CoSBr (space group Pmmn) / HSE06 / theoretical E_g^dir 1.30 eV
KAlC2N4 (space group I4/mcm) / r2SCAN / E_form -0.60 eV per atom
BaIrP (space group P213) / anisotropic Eliashberg theory in PBEsol / critical temperature within the anisotropic Migdal–Eliashberg formalism 0.0 K
Th2Pd2S (space group I4/mmm) / r²SCAN+rVV10 / net magnetization 0.00 Bohr magnetons per atom